DFT results

Within GGA-PBEsol, AuFe2NW (space group P4/mmm, tetragonal) (remark: not the ground state) is found to have a magnetic moment of 0.94 μB per atom.

Within MACE-MPA-0+D3(BJ) (machine-learned potential), GeS2 (space group P42/nmc) is found to have a shear modulus (Hill average) of 9.60 GPa, a Young's modulus (Hill average) of 24.43 GPa, an elastic constant C11 of 105.8 GPa, an elastic constant C12 of 3.75 GPa, an elastic constant C13 of 3.34 GPa and an elastic constant C33 of 9.53 GPa. As measured, GeS2 (amorphous) has a shear modulus of 6.06 GPa (glass, listed for glass transition range) and a Young's modulus of 20 GPa.

Within OFR2, Cu3Bi (space group P63/mmc) is found to have a density of states within about 0.2 eV of the Fermi level of 0.315 states/eV per atom.

Within PBEsol+DMFT, CoSn (space group Pm-3m) is found to have a largest lasting moment of a d shell in the paramagnet of 0.369 μB, a largest instantaneous moment of a d shell of 1.367 μB and a mass enhancement of the quasiparticles of 1.631.

hcp Ni (under biaxial strain of -3% in the (10-10) plane) was studied in MEAM (force field) (remark: without LO-TO splitting), where its highest zone-center phonon equals 349 cm⁻¹.

half-Heusler ErPtSb was studied in rMS-RPBEl, where its magnetic moment equals 0.97 μB per atom.

Within optB86b-vdW, Al2BaMn2 (space group I4/mmm, tetragonal) is found to have a calculated band gap of 0.00 eV.

α-quartz GeO2 (space group P3121, trigonal) ([1-100] axis strained uniaxially by +0.75%) was studied in HSE, where its lattice constant a equals 5.093 Å, its lattice constant c equals 5.687 Å, its density equals 4.100 g/cm³, its mean distance to the nearest neighbour equals 1.736 Å, its shortest distance from Ge to its first shell of neighbours equals 1.736 Å and its longest distance from Ge to its first shell of neighbours equals 1.742 Å. Experimentally, unstrained GeO2 (quartz form, P3121) has a density of 4.2797 g/cm³ (X-ray). Experimentally, unstrained GeO2 (α-quartz type, P3121) has a = 4.987, c = 5.652 Å (299 K).

In2Al3AsP4 (space group R3m) was studied in revTPSS, where its hole mass (harmonic mean over directions) equals 0.272 m_e.

Co7Nb (space group Fm-3m, cubic) was studied in AM05, where its magnetic moment equals 1.04 μB per atom.

Within GAM, In2Lu (space group P6/mmm, hexagonal) is found to have a volume of 25.6 Å³ per atom.

AlPbTi6 (space group P-6m2, hexagonal) was studied in GGA-PBEsol (remark: doubtful: the average over energy may be far from the value at the Fermi level itself, and can even change the other way), where its density of states within about 0.2 eV of the Fermi level equals 0.904 states/eV per atom.

AsS2SnY4 (space group P2/m, monoclinic) was studied in PET-OMAD-S (machine-learned potential), where its lowest optical phonon at the zone centre (negative if imaginary) equals 76.01 cm⁻¹.

Within r²SCAN, LaZn2GaAl (space group Imm2) is found to have a density of states within about 0.2 eV of the Fermi level of 0.281 states/eV per atom.

Within GGA-PBEsol, In4GaAsSb4 (space group Imm2) (+0.8% biaxial strain in the (001) plane) is found to have a volume of 32.3 Å³ per atom.

Within r²SCAN+D3(BJ), BrHgI (space group Cmc21, orthorhombic) is found to have a median energy of the optical transitions of 5.744 eV.

Within SCAN, HfZrNbN3 (space group P3m1) is found to have a calculated band gap of 0.00 eV.

Fe4Hf3Sn (space group R-3m, rhombohedral) was studied in rVV10, where its volume equals 15.5 Å³ per atom.

Within HSE, BiCu2O2Se2Y (space group Cmm2, orthorhombic) is found to have a calculated smallest direct gap of 2.072 eV.

Al3N2Sb (space group Immm, orthorhombic) was studied in HSE (remark: doubtful: it includes the strain energy of another functional's geometry), where its formation energy equals -0.24 eV per atom.

Within r²SCAN, F2I2Rb2Sr (space group I4/mmm, tetragonal) (keeping the Rb2CaF2I2 lattice) is found to have a bulk modulus of 30 GPa.

Mg3PtGa3Ge2 (space group P-62m) was studied in SCAN+rVV10, where its density of states within about 0.2 eV of the Fermi level equals 0.159 states/eV per atom.

Within HSE, AgAlScSn (space group Pmmm, orthorhombic) is found to have a calculated band gap of 0.00 eV.

MoPbO2 (space group P3m1) was studied in r²SCAN+rVV10, where its density of states within about 0.2 eV of the Fermi level equals 0.445 states/eV per atom and its mean Fermi velocity equals 5.201 10⁵ m/s.

Within GGA-PBEsol, Pb3S4Se2Sn3 (space group P3m1, trigonal) is found to have a bulk modulus of 58 GPa.

CoGaLuO4 (space group Cm, monoclinic) (pressure: 12 GPa) was studied in Hartree-Fock, where its calculated band gap equals 12.80 eV.

Within r²SCAN, Cr4MoTaTi2 (space group Pmmm, orthorhombic) is found to have a bulk modulus of 204 GPa.

Within LDA, F6NO2Pt (space group Cmmm, orthorhombic) (pressure: 8 GPa) is found to have a calculated band gap of 0.00 eV.

Within LDA, ordered In0.875Ga0.125P0.625As0.375 (space group P3m1, trigonal) is found to have a calculated band gap of 0.00 eV.

H5K2Sc (space group P4/mmm, tetragonal) was studied in RPA@r²SCAN, where its formation energy equals -0.33 eV per atom.

ordered Mg0.5Cd0.5 (space group R-3m, rhombohedral) was studied in MACE-MPA-0 (machine-learned potential), where its formation energy equals -0.06 eV per atom. In the lab, CdMg (Pmma) shows a formation enthalpy of -16.7 kJ/mol (298 K).

Co6NiPt (space group P4/nmm, tetragonal) was studied in SevenNet-0 (machine-learned potential), where its bulk modulus equals 196 GPa.